Simulation summary

Formula & Space group & System & Functional & Remark & Result \\
\hline
reaction Ti(N(CH3)2)2Cl2* + H* → Ti(N(CH3)2)Cl2* + HN(CH3)2* on N/Ti-terminated TiN(100) & - & - & rev-vdW-DF2 & the saddle is only one stage's, and another may be higher; DFT didn't follow the whole path & d(Ti–N) at the transition state for the bond being cleaved 2.08 Å; TS N···H distance (bond formation) 1.33 Å; transition-state imaginary-mode wavenumber with immobile slab atoms, sign dropped 1278 cm-1; net QTAIM charge on the adsorbate in the transition state -0.65 e; ΔE_ZPE‡ for the forward reaction -0.02 eV \\
Cu_1 on Rh(100) & - & - & transition-state theory on r²SCAN+rVV10 & this method missed its lab check on barriers; the program warned about an electronic state & surface-diffusion hop rate per path, lowest-barrier direction, 25 °C 28 s⁻¹; surface-diffusion hop rate per path, lowest-barrier direction, 100 °C 4700 s⁻¹; surface-diffusion hop rate per path, lowest-barrier direction, 250 °C 1.6e+06 s⁻¹; surface-diffusion hop rate per path, lowest-barrier direction, 400 °C 4.1e+07 s⁻¹ \\
Ru(CO)3(PF3)⁻ formation from gaseous Ru(CO)4(PF3) by electron-induced dipolar dissociation with loss of CO⁺ & - & - & ωB97M-V//ωB97X-D3(BJ) & not checked against measurements & 0 K thermochemical threshold energy 13.62 eV \\
a-InGaO (In:Ga = 1:2) & - & Ga atom (neighbours O at 1.79, 1.88 and 1.89 Å; nearest metal Ga at 2.73 Å; 2.04 Å from the defect) with the most spin in its sphere at an O vacancy (charge +1; the missing O was bonded to 3 Ga; nearest metals Ga at 1.8 Å, Ga at 2.0 Å, Ga at 2.2 Å, In at 3.3 Å and Ga at 3.4 Å) & HSE06 on r²SCAN geometries & not checked against measurements; a learned potential made the glass; this method's Ga and In couplings were 30 to 70% too small in two measured radicals; the isotropic part lacks core polarization; this form is never the stable one in HSE06 & ⁶⁹Ga isotropic hyperfine coupling constant 1628 MHz; principal value of A(⁶⁹Ga) with the smallest magnitude 1560 MHz; intermediate-magnitude principal value of the ⁶⁹Ga hyperfine tensor 1563 MHz; principal ⁶⁹Ga hyperfine coupling constant of largest magnitude 1760 MHz \\
the reaction Al(N(CH3)3)* → Al* + N(CH3)3* on W(110) & - & - & optB88-vdW//rev-vdW-DF2 & the same calculation in rev-vdW-DF2 missed its lab check; the barrier may be too low, as DFT didn't follow the whole path & forward activation barrier from the adsorbed reactant 0.98 eV \\
ZrSiO4 & I41/amd & interstitial P, in the lowest form on its migration path & DD-r²SCAN & a rival form or path lies close; not checked against measurements & P_min (q = -1, E_F at VBM), lowest principal value of the elastic dipole tensor P_ij (P > 0 for expansion) 16.6 eV; intermediate principal value of the elastic dipole tensor (positive = expansive) for charge state -1, Fermi level at the VBM 22.1 eV; highest principal component of the elastic dipole tensor, P_max (charge state -1, Fermi level at the valence band maximum, positive for expansion of the host) 32.5 eV \\
(2×1) Ge(100) with one hydrogen atom chemisorbed on each atom of the surface dimers & - & etch step (*Ge)2(*GeH)GeH + H2O(g) + H2O(g) → (*Ge)(*GeH)GeH(OH) + *GeH + H2O(g) (H2O breaking the Ge-Ge back bond, with a second H2O as the proton's relay), 1.28 nm² cell & rev-vdW-DF2//r²SCAN+rVV10 & r2SCAN+rVV10 missed its lab check on barriers & reaction barrier measured from the adsorbed initial state 1.77 eV; TS energy relative to isolated reactants 1.18 eV; transition-state energy relative to the adsorbed products 0.83 eV; overall barrier height (greatest energy of any state above any preceding one, desorption steps included) 1.77 eV \\
COH* dissociation into OH* and C* on Mo(110) & - & - & harmonic transition-state theory on rev-vdW-DF2 & this method missed its lab check on barriers & decadic logarithm of the forward rate coefficient in s⁻¹ at 200 °C 5.4; decadic logarithm of the forward rate coefficient in s⁻¹ at 300 °C 6.6; decadic logarithm of the forward rate coefficient in s⁻¹ at 400 °C 7.5; log₁₀(k_−1/s⁻¹), reverse step, per site with θ = 1 for each reacting adsorbate, T = 300 °C -5.7 \\
gas-phase reaction SeI2 → SeI + I & - & - & ωB97M(2)//PBE0-D3(BJ) & spin-orbit coupling is treated only roughly & bond-breaking enthalpy at 298 K 147.0 kJ/mol \\
Cu(111) (bare) versus SiOCH, represented by methylated amorphous SiO2 with 2.8 Si–CH3 and 1.4 OH per nm² & - & initial uptake of bis(cyclopentadienyl)ruthenium after the inhibitor aniline (100 Pa; a full layer wherever it stays), precursor at 10 Pa & transition-state theory on optB88-vdW//r²SCAN+rVV10 (no better than guessing on published processes) & r2SCAN+rVV10 missed its lab check on sticking probabilities; first steps on ideal surfaces, not a film's selectivity; one patch of a glass that a learned potential made; the slab may have a lower form; this approach missed its lab check on selectivity; uptake on Cu(111) is rough; uptake on SiOCH is rough & log10 of the ratio of the uptake rate on Cu(111) to that on SiOCH at 150 °C 11.2; log10 of the ratio of the uptake rate on Cu(111) to that on SiOCH at 250 °C 8.3; log10 of the ratio of the uptake rate on Cu(111) to that on SiOCH at 350 °C 6.5 \\
splitting of chemisorbed CH3CH(CH3)NH2 into adsorbed CH3CH(CH3)NH and a hydrogen adatom on Si-terminated CoSi2(111) & - & - & RPBE//rev-vdW-DF2 & - & forward activation barrier from the adsorbed reactant 0.99 eV; transition-state level on the energy profile, with the gas-phase reactant as zero 0.52 eV \\
monoclinic (P21/c) HfO2 with Al on 6.25% of the cation sites and compensating vacancies on 1.56% of the O sites & - & clamped to the polar phase's (111) plane at -2% biaxial strain, in its own lowest orientation, one quasi-random Hf30Al2O63 cell & HSE06 on r²SCAN+rVV10 geometries & not checked against measurements; the polar phase is strongly distorted; the monoclinic phase is strongly distorted & total energy relative to the ferroelectric orthorhombic (Pca2_1) film -20.3 meV per formula unit \\
amorphous In-Ga-Zn-O (In:Ga:Zn = 2:1:1) & - & O atom (bonded to 1 Ga and 3 Zn; 3.65 Å from the defect) at interstitial H (charge +1; as a hydroxyl; nearest metals Zn at 2.5 Å, Ga at 2.5 Å, In at 2.6 Å, Ga at 2.7 Å and In at 2.8 Å) & HSE06 on r²SCAN geometries & such values missed their lab check; a learned potential made the glass & electric quadrupole coupling constant C_Q of the O-17 nucleus 3.73 MHz \\
Ir & Fm-3m, cubic & unsupported 3.11-nm-thick nanosheet with (111) faces, made, 14 atomic layers, with 7.8 H atoms/nm² adsorbed in an ordered layer on the top face, 300 K, current along [1-21] & PBEsol on rescaled r²SCAN geometries & not checked against measurements & width-normalized ballistic conductance 61.0 G₀/nm; ballistic conductance normalised to cross-sectional area 1.53 ×10¹⁵ S/m²; ballistic conductance per unit area relative to bulk 0.753; relative conductivity σ/σ_bulk (constant-τ approximation, same τ for both) 0.595; ballistic conductance normalized to the clean-film value in the same crystallographic direction 0.900 \\
gaseous Ti(SH)3⁻ & - & triplet, anion of: tris(sulfanyl)titanium & B2GP-PLYP-D3(BJ)//ωB97X-D3(BJ) & the singlet is spin-contaminated, so the true gap is probably about twice this & singlet–triplet electronic energy gap (E_S − E_T) 0.31 eV \\
a-TiO2 & - & reaction Ti-O + H2 → Ti-H + H-O of one molecule with one Ti-O bond, at one 1.83 Å bond picked for a low transition state, with the attacked Ti bonded to 6 O, and the leaving O to 2 Ti at an angle of 146° to the bond, in the product & r²SCAN+rVV10 & a learned potential made the glass; other bonds change too; reducing the cations instead may be far more favourable; the attacked bond doesn't fully break & net Bader charge of the titanium atom under attack 2.27 e; Bader charge of the leaving oxygen -1.24 e; Bader charge on the attacking H atom of the molecule -0.40 e; Bader charge q(H) of the transferred atom 0.67 e \\
oxygen vacancy near the a-La2O3/a-SiO2 interface & - & 1.8 Å into the amorphous La2O3 from interface 1, total charge 0, reaction: the O vacancy + H2 → 2 H on its cations & RPBE & one path at one site in one model; a lower spin state wasn't relaxed; not checked against measurements & initial-state energy on the reaction path, measured from the bare neutral site and isolated H2 0.48 eV; saddle-point energy relative to the neutral site and H2 at infinite separation 0.73 eV \\
amorphous HfO2 with 6.7 OH/nm² & - & reaction O-H* + HfCl4 → O-HfCl3* + HCl at a full inhibitor layer of butylamine (bound by BuNH2 + OH* → C4H10N* + H2O; 4.2 per nm²), 1.19 nm² cell & rev-vdW-DF2//r²SCAN+rVV10 & not checked against measurements; from a constrained structure, not a true saddle; one patch of a glass that a learned potential made; the top may be a constrained point on the way into the layer & E_TS relative to the separated reactants -0.04 eV; inhibitor-induced shift in transition-state energy (inhibited minus uninhibited surface, each at its best site) 1.28 eV \\
single In atom on a suspended 1T-PtSe2 monolayer containing a single Pt vacancy & - & - & RPBE on r²SCAN+rVV10 geometries & the same calculation in r2SCAN+rVV10 missed its lab check; may not be converged & saddle-point energy for permeation relative to the free atom -0.47 eV; transition-state energy for passing through the sheet, relative to an adatom on the pristine sheet 0.63 eV \\
CH3NHCH2(ads) → CH3NHCH(ads) + H(ads) on CoAl(110) with mixed Al/Co termination & - & - & rev-vdW-DF2 & this method missed its lab check & forward activation barrier from the adsorbed reactant 0.23 eV \\
c-In2O3 & - & point defect Sc_In, charge +1, spin 1/2, on the In site with 6 O at a mean 2.19 Å, about C1 symmetry, nucleus: O with 3 In at 2.10 to 2.28 Å and 1 Sc at 2.17 Å, 2.67 Å from the atom with the most spin & PBEsol on HSE06 geometries & - & ¹⁷O A_iso -4.20 MHz; ¹⁷O dipolar hyperfine coupling T (A∥ = a_iso + 2T) -19.0 MHz; nuclear quadrupole coupling constant of ¹⁷O -3.47 MHz; ∫(ρ↑ − ρ↓) dV over the atom's Voronoi cell 0.120 electrons \\
Si–Ge bond scission in aqueous Si(GeH3)(OH)2-GeH3, a molecular model of SiGe, by H2O with the aid of NH3 & - & 3 further explicit waters, etchant at 1 mol/L, associative path & PBE0-D3(BJ)/SMD//B3LYP-D4 & this method missed its lab check; in ωB97M-V/SMD it lies below a neighboring minimum, so is no barrier from that side & ΔG_TS1 relative to the sum of the isolated reactants (Si–O bond making, T = 25 °C) 54.8 kJ/mol; Gibbs free energy of TS2 (Si–Ge bond cleavage with H transfer) relative to the separated reactants at 25 °C 45.4 kJ/mol \\
monoclinic ZrO2 & P21/c, monoclinic & point defect Cl_O, charge +2, spin 1/2, on the O site with 3 Zr at a mean 2.09 Å, about C1 symmetry, nucleus: O with 3 Zr at 2.15 to 2.33 Å and 1 Cl at 2.40 Å, with the most spin & PBEsol on HSE06 geometries & this charge is never the stable one & ¹⁷O A_iso -23.8 MHz; ¹⁷O dipolar hyperfine coupling T (A∥ = a_iso + 2T) -82.1 MHz; nuclear quadrupole coupling constant of ¹⁷O -8.33 MHz; ∫(ρ↑ − ρ↓) dV over the atom's Voronoi cell 0.534 electrons \\
zincblende BAs & - & point defect P_i, charge -1, no free-carrier scattering & PBEsol (partly with r²SCAN force constants) + T-matrix and Boltzmann transport & the same calculation in r2SCAN missed its lab check on dopants that give free carriers; from a small supercell, whose images affect the defect strongly & defect density required to reduce the lattice thermal conductivity by 10% at room temperature 4.3e+17 cm^-3; defect density required to reduce the lattice thermal conductivity by 50% at room temperature 4.5e+18 cm^-3 \\
one Hf atom on free-standing monolayer 1T-PtS2 with two S vacancies, one in each face and as close as they can be & - & - & rev-vdW-DF2 on r²SCAN+rVV10 geometries & not checked against measurements; may not be converged; the empty opening is metastable; a trap on the path costs more to leave; leaving the opening costs more & activation energy for penetration of the sheet from the site where it lands 0.17 eV \\
gas-phase dissociative electron attachment e⁻ + SiH(OMe) → SiH⁻ + OCH3 & - & - & CCSD(T)//ωB97X-D3(BJ) & not checked against measurements & 0 K thermochemical threshold energy 3.43 eV \\
thermal ALD of IrAl on Al/Ir-terminated IrAl(110) from Ir(acac)(CO)2, then AlI3, then H2 & - & doses: 10 Pa for 2 s then 100 Pa for 10 s then 100 Pa for 10 s, with 5 s purges, acac: acetylacetonate & a mean-field microkinetic model on rev-vdW-DF2 (worse than guessing on published processes) & this model missed its lab check; growth from the precursor alone may be false; the model has no sink for the precursor's carbon, so any that stays limits growth; no growth of IrAl; that may be false, as this functional puts deposition too far uphill; a gap in growth may be false, as a full layer can jam in the model & net number of Al atoms deposited per unit area per cycle at 400 °C 0.091 atoms/nm²; net number of Ir atoms deposited per unit area per cycle at 400 °C 0.091 atoms/nm² \\
gaseous AlF3(C2H4) & - & name: (ethylene)trifluoroaluminium & binary-encounter-Bethe (BEB) theory on Hartree-Fock orbitals with an ωB97M-V threshold & not checked against measurements & Maxwellian EII rate coefficient at kT_e = 2 eV 3.6e-17 m³/s; Maxwellian EII rate coefficient at kT_e = 3 eV 5.1e-16 m³/s; Maxwellian EII rate coefficient at kT_e = 5 eV 5.4e-15 m³/s; Maxwellian EII rate coefficient at kT_e = 10 eV 4.1e-14 m³/s \\
Ni5Al3 & Cmmm, orthorhombic & point defect Al_Ni, the 2a Ni site, with the a axis shorter than b & r²SCAN & - & relaxation volume in a 192-site supercell 4.3 Å³; shortest defect–Ni distance 2.43 Å; Bader charge of the Al defect atom 1.92 e \\
thermal ALD of Co on Co(0001) from Co(CO)3(NO), then NH3, then H2 & - & doses: 10 Pa for 2 s then 100 Pa for 10 s then 100 Pa for 10 s, with 5 s purges & a mean-field microkinetic model on RPBE//rev-vdW-DF2 (worse than guessing on published processes) & this model missed its lab check; the model has no sink for the precursor's carbon, so any that stays limits growth & bottom of the ALD process temperature window, scan of 50–400 °C 150 °C \\
zincblende Ge0.5Si0.5 & - & point defect O_Ge, ordered model, neutral, O relaxed off the site, like an interstitial beside a vacancy, 1e20 defects/cm³, 300 K, relaxation-time approximation & PBEsol (partly with r²SCAN force constants) + T-matrix and Boltzmann transport & the same calculation in r2SCAN missed its lab check; from a small supercell, whose images affect the defect strongly; the real, disordered material conducts heat much less well; sensitive to a small gap between the defect's levels & phonon frequency at 50% cumulative lattice thermal conductivity 1.0 THz; phonon mean free path Λ corresponding to a normalized cumulative thermal conductivity of 50% 970 nm \\
aqueous Si–Si hydrolysis of the silicon model cluster Si(SiH3)2(OH)–SiH3 & - & 1 further explicit water, in pure water, direct path with no adduct & ωB97M-V/C-PCM//B3LYP-D4 & this method missed its lab check; the change with temperature is unreliable & log10 of the reaction rate per bond in 1/s from the Eyring equation for pure water at 80 °C -8.1; log10 of the reaction rate per bond in 1/s from the Eyring equation for pure water at 160 °C -5.5 \\